Simulation summary

At the r2SCAN+U+rVV10 level, trigonal CaMn2I6 (space group P-31m) shows an elastic constant C11 of 43.5 GPa, an elastic constant C12 of 13.4 GPa, an elastic constant C13 of 6.8 GPa, an elastic constant C33 of 21.4 GPa, an elastic constant C44 of 4.9 GPa and an elastic constant C15 of 1.8 GPa.
At the r2SCAN level, monoclinic Ba2SiS8O28 (space group P21/c) shows an elastic constant C46 of -0.1 GPa.
At the r2SCAN level, monoclinic Y2Co2Ga3 (space group C2/m) shows an elastic constant C11 of 117 GPa, an elastic constant C12 of 71.0 GPa, an elastic constant C13 of 53.8 GPa, an elastic constant C22 of 152 GPa, an elastic constant C23 of 74.6 GPa and an elastic constant C33 of 158 GPa.
At the r2SCAN level, tetragonal BaSm2FeS5 (space group I4/mcm) shows an elastic constant C11 of 114 GPa, an elastic constant C12 of 50.3 GPa, an elastic constant C13 of 42.4 GPa, an elastic constant C33 of 122 GPa, an elastic constant C44 of 39.8 GPa and an elastic constant C66 of 44.1 GPa.
According to r2SCAN, hexagonal YRhAs (space group P-62m) has an elastic constant C11 of 183 GPa, an elastic constant C12 of 86.9 GPa, an elastic constant C13 of 117 GPa, an elastic constant C33 of 214 GPa and an elastic constant C44 of 72.5 GPa.
At the r2SCAN level, orthorhombic potassium plumbate (space group Cmc21) shows an elastic constant C44 of 22.1 GPa, an elastic constant C55 of 10.4 GPa and an elastic constant C66 of 15.0 GPa.
According to r2SCAN+rVV10, LiCd2AlTe4 (space group I-4) has an elastic constant C16 of -0.4 GPa.
According to r2SCAN, Ti5Rh4Zn (space group P4/mmm) (remark: elastically unstable) has an elastic constant C11 of 174 GPa, an elastic constant C12 of 216 GPa, an elastic constant C13 of 159 GPa, an elastic constant C33 of 225 GPa, an elastic constant C44 of 60.3 GPa and an elastic constant C66 of 61.2 GPa.
According to r2SCAN, δ-strontium metasilicate has an elastic constant C44 of 22.5 GPa, an elastic constant C55 of 27.9 GPa, an elastic constant C66 of 42.9 GPa, an elastic constant C14 of -5.3 GPa, an elastic constant C15 of 6.6 GPa and an elastic constant C16 of -14.4 GPa.
At the r2SCAN level, HfV2Ga4 (space group I4/mmm) shows an elastic constant C11 of 248 GPa, an elastic constant C12 of 113 GPa, an elastic constant C13 of 53.6 GPa, an elastic constant C33 of 236 GPa, an elastic constant C44 of 86.1 GPa and an elastic constant C66 of 145 GPa.
At the r2SCAN level, monoclinic Ca2AgO3 (space group C2/m) shows an elastic constant C11 of 226 GPa, an elastic constant C12 of 74.9 GPa, an elastic constant C13 of 77.6 GPa, an elastic constant C22 of 245 GPa, an elastic constant C23 of 51.2 GPa and an elastic constant C33 of 153 GPa.
According to r2SCAN, monoclinic PdPt2F9 (space group C2) has an elastic constant C46 of -8.1 GPa.